{"formula": "ScPd₄Ga₂Al", "sg": "R3̄m, No. 166", "case": "(101̄0)-oriented surface, film thickness 3.8 Å", "xc": "HSE06 hybrid DFT", "remark": "doubtful: it includes the strain energy of another functional's geometry", "surface energy [J/m2]": 1.40}
{"formula": "WFePt₂", "sg": "P4/mmm, No. 123", "case": "(110)-oriented surface, film thickness 5.8 Å", "xc": "EAM (force field)", "surface energy [J/m2]": 2.39}
{"formula": "SrAs", "sg": "P6̄m2, No. 187", "case": "(112̄0)-oriented surface, film thickness 12.0 Å", "xc": "r2SCAN meta-GGA", "surface energy [J/m2]": 0.85}
{"formula": "Ti₂Cu₃Al", "sg": "Cmmm, No. 65", "case": "(010)-oriented surface, film thickness 12.7 Å", "xc": "AM05", "remark": "doubtful: it includes the strain energy of another functional's geometry", "surface energy [J/m2]": 2.26}